DFT results

orthorhombic Ba3Al2Sb4 (Pnma, orthorhombic)
functional: r²SCAN+rVV10 shifted to the HSE06 gap
refractive index at long wavelengths: 3.22
electronic permittivity: 10.4
refractive index at 589 nm: 4.05
birefringence at long wavelengths: 0.119
birefringence at 589 nm: 0.358
onset of direct absorption at 1 per μm: 1.33 eV

monoclinic Ce2Te7O17Cl2 (P2/c, monoclinic)
functional: r²SCAN shifted to the HSE06 gap
refractive index at long wavelengths: 2.10
electronic permittivity: 4.39
refractive index at 589 nm: 2.20
birefringence at long wavelengths: 0.067
birefringence at 589 nm: 0.068
Abbe number: 11

rhombohedral MgTe (R3m, rhombohedral)
functional: r²SCAN+rVV10 shifted to the HSE06 gap
refractive index at long wavelengths: 2.27
electronic permittivity: 5.17
refractive index at 589 nm: 2.41
birefringence at long wavelengths: 0.011
birefringence at 589 nm: 0.015
Abbe number: 13

monoclinic Na2UTiN4 (P2/m, monoclinic)
functional: r²SCAN shifted to the HSE06 gap
refractive index at long wavelengths: 2.73
electronic permittivity: 7.44
refractive index at 589 nm: 3.09
birefringence at long wavelengths: 0.777
birefringence at 589 nm: 1.020
onset of direct absorption at 1 per μm: 2.10 eV

CeYBr6 (C2/m)
functional: r²SCAN+rVV10 shifted to the HSE06 gap
refractive index at long wavelengths: 1.74
electronic permittivity: 3.03
refractive index at 589 nm: 1.76
birefringence at long wavelengths: 0.045
birefringence at 589 nm: 0.048
Abbe number: 49

triclinic C2H24Co2N22O8 (P-1, triclinic)
functional: r²SCAN+rVV10 shifted to the HSE06 gap
refractive index at long wavelengths: 1.82
electronic permittivity: 3.31
refractive index at 589 nm: 1.88
birefringence at long wavelengths: 0.341
birefringence at 589 nm: 0.419
Abbe number: 17

monoclinic K3CeP2S8 (P21/c, monoclinic)
functional: r²SCAN+rVV10 shifted to the HSE06 gap
refractive index at long wavelengths: 1.94
electronic permittivity: 3.78
refractive index at 589 nm: 1.98
birefringence at long wavelengths: 0.018
birefringence at 589 nm: 0.022
Abbe number: 34

trigonal FeGaTeO6 (P-31c, trigonal)
functional: r²SCAN+U shifted to the HSE06 gap
refractive index at long wavelengths: 2.07
electronic permittivity: 4.30
refractive index at 589 nm: 2.15
birefringence at long wavelengths: 0.027
birefringence at 589 nm: 0.012
Abbe number: 18

Sr3Ge2B6O16 (P-1)
functional: r²SCAN shifted to the HSE06 gap
refractive index at long wavelengths: 1.68
electronic permittivity: 2.82
refractive index at 589 nm: 1.69
birefringence at long wavelengths: 0.027
birefringence at 589 nm: 0.028
Abbe number: 75

monoclinic La3Mg2TaO9 (P21/c, monoclinic)
functional: r²SCAN shifted to the HSE06 gap
refractive index at long wavelengths: 2.03
electronic permittivity: 4.12
refractive index at 589 nm: 2.07
birefringence at long wavelengths: 0.018
birefringence at 589 nm: 0.019
Abbe number: 40

monoclinic Co(BC4N4)2·2H2O (C2, monoclinic)
functional: r²SCAN+rVV10 shifted to the HSE06 gap
refractive index at long wavelengths: 1.56
electronic permittivity: 2.44
refractive index at 589 nm: 1.58
birefringence at long wavelengths: 0.024
birefringence at 589 nm: 0.026
Abbe number: 59

monoclinic RbTaOBr2Cl2 (C2, monoclinic)
functional: r²SCAN+rVV10 shifted to the HSE06 gap
refractive index at long wavelengths: 1.96
electronic permittivity: 3.86
refractive index at 589 nm: 2.05
birefringence at long wavelengths: 0.151
birefringence at 589 nm: 0.200
Abbe number: 14

cubic BaSr3O4 (Pm-3m, cubic)
functional: r²SCAN shifted to the HSE06 gap
refractive index at long wavelengths: 1.85
electronic permittivity: 3.43
refractive index at 589 nm: 1.89
Abbe number: 34
onset of direct absorption at 1 per μm: 4.29 eV
calculated onset above band gap: 0.37 eV

monoclinic C15H18O3S2 (Cc, monoclinic)
functional: r²SCAN+rVV10 shifted to the HSE06 gap
refractive index at long wavelengths: 1.74
electronic permittivity: 3.03
refractive index at 589 nm: 1.78
birefringence at long wavelengths: 0.188
birefringence at 589 nm: 0.201
Abbe number: 22

cubic SmNiSb (F-43m, cubic)
functional: r²SCAN shifted to the HSE06 gap
remark: 4f levels left out
refractive index at long wavelengths: 4.06
electronic permittivity: 16.5
refractive index at 589 nm: 4.31
onset of direct absorption at 1 per μm: 1.53 eV
calculated onset above band gap: 1.02 eV
onset of direct absorption at 10 per μm: 1.57 eV

monoclinic La2HBr3 (C2/m, monoclinic)
functional: r²SCAN+rVV10 shifted to the HSE06 gap
refractive index at long wavelengths: 3.04
electronic permittivity: 9.23
refractive index at 589 nm: 1.70
birefringence at long wavelengths: 0.709
birefringence at 589 nm: 1.325
onset of direct absorption at 1 per μm: 0.65 eV